[rVV10] tetragonal PdIrGe (P4/nmm, #129), lead-on-germanium substitution, 1 of 8 replaced (remark: doubtful: it includes the strain energy of another functional's geometry): substitution energy = 1.33 eV
[DFT-LDA] monoclinic MoTeSe (C2/m, #12), freestanding sheet, 1 ML: formation energy = -0.39 eV per atom
[HSE] orthorhombic Al2SrS4 (Cccm, #66): calculated band gap = 4.98 eV
[GGA-PBEsol] orthorhombic Zn3SO2(110) slab (Cmc2_1, #36), 10.2 Å thin film: surface energy = 0.67 J/m²
[r2SCAN+D3(BJ)] δ-GaSe (P6_3mc, #186), freestanding sheet, number of layers: 3: electron affinity = 3.70 eV [experiment: GaSe (phase not stated): electron affinity 3.35 eV]
[GGA-PBEsol] monoclinic SnAl2Ga4Li4Ge (Cm, #8): density = 4.151 g/cm³, mean distance to the nearest neighbour = 2.637 Å, lattice constant a = 15.62 Å, lattice constant b = 4.296 Å, lattice constant c = 7.466 Å, β of the conventional cell = 118.2 °
[GGA-PBE] trigonal ZnLi2Si3(11-20) slab (P3m1, #156), 4.1 Å thin film: ionization potential = 3.74 eV
[PBE+D3(BJ)] ZnO (F-43m), Al substituting for Zn, 1 in 16 (remark: doubtful: it includes the strain energy of another functional's geometry): substitution energy = -2.69 eV
[GGA-PBE] GeTeSe, freestanding sheet: density of states within about 0.4 eV of the Fermi level = 0.480 states/eV per atom
[GGA-PBE] Al3P2As (P1): lattice constant a = 3.947 Å, lattice constant b = 6.832 Å, lattice constant c = 10.43 Å
[r2SCAN+SOC] cubic Mo2WTa(110) slab (Fm-3m, #225), 9.0 Å thin film (remark: doubtful: it includes the strain energy of another functional's geometry): surface energy = 3.12 J/m²
[GGA-PBEsol] cubic NbC, tin-on-niobium substitution, 1 of 16 replaced: lattice constant a = 4.466 Å, mean distance from the doped site to its 6 nearest neighbours = 2.256 Å, change in volume per atom = 1.220 %